HBr-modified Si(100) (0.8 HBr nm⁻² added to the bare p(2×2) buckled-dimer surface), recoil ejection of H from the surface, single trajectory, H bonded to 1 surface Si atom and 0.63 Å lower than the highest atom, given 3.687 eV of kinetic energy along the outward normal, 1.18 nm² supercell, T = 0 K / r²SCAN molecular dynamics / site-projected magnetic moment of the H (atomic spheres) at 2.14 fs 0.00 Bohr magnetons / site-projected magnetic moment of the H (atomic spheres) at 4.96 fs 0.00 Bohr magnetons / site-projected magnetic moment of the H (atomic spheres) at 9.22 fs 0.32 Bohr magnetons / site-projected magnetic moment of the H (atomic spheres) at 15.28 fs 0.36 Bohr magnetons
Ge(111) surface with every top-layer atom capped by a single H, recoil ejection of H from the surface, 1.25 nm² slab at 0 K, outermost H with 1 bond to substrate Ge, launched at 3.255 eV along the outward normal, single run / r²SCAN molecular dynamics / site-projected magnetic moment of the H (atomic spheres) at 2.29 fs 0.00 Bohr magnetons / site-projected magnetic moment of the H (atomic spheres) at 5.38 fs 0.00 Bohr magnetons / site-projected magnetic moment of the H (atomic spheres) at 10.11 fs 0.33 Bohr magnetons / site-projected magnetic moment of the H (atomic spheres) at 15.75 fs 0.36 Bohr magnetons